Calculated properties

PtPdNi2Si4 (Pm), ε_biax = +1.2% in the (100) plane
functional: DFT-PBEsol
longest Pt–X distance (X = first-shell neighbor): 2.870 Å
relative change in the (100) interplanar spacing: -0.984 %